DFT results

We ran PBEsol on NiCoPt<sub>2</sub> (space group Cmmm) (+2% biaxial (010) strain at constant perpendicular cell length) and found that its net magnetization is 0.86 μB per atom.